DFT results

When MnAg3S4 in I-42m is calculated with LDA, the density of states within about 0.2 eV of the Fermi level is 0.324 states/eV per atom, the spin polarisation near the Fermi level is 84.08 % and the largest spin moment on one atom is 1.998 μB.

We ran HSE06+D3(BJ) on a sheet of SnGeSSe3 in Cm (2 layers) (remark: doubtful) and found that its electron affinity is 5.29 eV.

When a neutral Ga-on-As antisite (GaAs) (site 2 of 3) in Ga6Al2N5As3 in P1, No. 1 (32-atom cell, from the pure elements) is calculated with r2SCAN, the formation energy is 1.54 eV.

When the (10-10) face of Au2Zn3 in P-3m1, No. 164 (11.1 Å film) is calculated with GAM, the density of states within about 0.2 eV of the Fermi level is 0.319 states/eV per atom.

We ran vdW-DF-cx on a neutral W-on-Te antisite (WTe) (site 4 of 4) in Nb2WSe2Te4 in P3m1, No. 156 (36-atom cell) and found that its density of states within about 0.4 eV of the Fermi level is 0.509 states/eV per atom.

When W incorporated on the vanadium sublattice (W_V) in VRuGa in I4mm, No. 107 (1 in 9) is calculated with r2SCAN, the substitution energy is 1.04 eV.

We ran r2SCAN on the (110) face of V3Ir in Fm-3m, No. 225 (10.5 Å film) and found that its work function is 4.81 eV.

When neutral interstitial Ba (Ba_i) in Li4Ba3Bi4 in C2/m, No. 12 (33-atom cell) is calculated with HSE06, the density of states within about 0.4 eV of the Fermi level is 0.075 states/eV per atom.

When a neutral Ir-on-Si antisite (IrSi) in TiIrSi in Pnma, No. 62 (24-atom cell) is calculated with PBEsol, the density of states within about 0.4 eV of the Fermi level is 0.638 states/eV per atom.

When Ba incorporated on the Sr sublattice (BaSr) in SrZn4Si3 in P4/mmm, No. 123 (1 in 4) is calculated with HSE06 (remark: doubtful: it includes the strain energy of another functional's geometry), the substitution energy is -0.07 eV.

We ran HISS on a freestanding sheet of ZrTiSe2Te2 in Pm, No. 6 (2 layers) and found that its calculated band gap is 0.00 eV.

We ran HSE06 on the (010) face of Ba2MgAl2As4 in C2/m, No. 12 (8.1 Å film) and found that its electron affinity is 2.95 eV.

We ran PBEsol on a neutral Ta vacancy in TiTa2Mo5 in I4/mmm (32-atom cell, from the pure elements) and found that its formation energy is 4.52 eV.

We ran r2SCAN on SrMg6Zn4 in P-6m2, No. 187 and found that its lattice constant a is 7.744 Å, its lattice constant c is 4.478 Å, its density is 3.534 g/cm³, its mean distance to the nearest neighbour is 2.807 Å and its mean distance from Sr to its 18 nearest neighbours is 3.690 Å.

We ran MACE-MPA-0 (machine-learned potential) on a neutral vacant Pt site (VPt) in Fe3PtNi4 in R-3m, No. 166 (32-atom cell, from the pure elements) and found that its formation energy is 2.38 eV.

When vanadium incorporated on the Si sublattice in ε-FeSi in P2_13, No. 198 (1 in 16) is calculated with SevenNet-l3i5 (machine-learned potential), the substitution energy is 0.69 eV.

We ran v2-sregTM on a (101)-oriented film of Fe3Pt2Pd (about 10 Å thick ({301} on the underlying tetragonal axes), with Ag for the outermost Pt) and found that its calculated band gap is 0.00 eV.

We ran MACE-MPA-0 (machine-learned potential) on a neutral vacant O site (VO) in Ba2TlNbO6 in R-3, No. 148 (30-atom cell, from the pure elements) and found that its formation energy is 2.42 eV.

We ran r2SCAN on the (100) surface of Ti6C2N in P42/mnm (9.9 Å film) and found that its surface energy is 2.91 J/m2.

When Hf2B3 in Cmcm, No. 63 is calculated with optPBE-vdW (remark: doubtful: it includes the strain energy of another functional's geometry), the formation energy is -0.88 eV/atom.

We ran r2SCAN on AgHg3BiO6 in R-3c, No. 167 and found that its mean electron effective mass is 0.58 m_e.

We ran PBEsol on Fe incorporated on the Pt sublattice (FePt) in CaF2-type PtAl2 (1 in 16) and found that its density of states within about 0.4 eV of the Fermi level is 0.422 states/eV per atom, its spin polarisation near the Fermi level is -2.92 % and its largest spin moment on one atom is 0.946 μB.

When CeAgGe in P6_3mc, No. 186 is calculated with mBEEF (remark: doubtful: it includes the strain energy of another functional's geometry), the formation energy is -0.59 eV/atom.

When Ag10Te4SeS in C2, No. 5 is calculated with OFR2, the density of states within about 0.4 eV of the Fermi level is 0.390 states/eV per atom.